COOH on Ir(211) in the presence of preadsorbed Cp (1.6 × 10¹⁴ cm⁻²), periodic surface cell of 1.82 square nanometres by rev-vdW-DF2 → closest O(ads)–Ir(surf) contact 2.13 Å, closest C(ads)–Ir(surf) contact 1.98 Å, longest intra-adsorbate O-C bond length 1.34 Å, O–H bond distance in the adsorbate 0.98 Å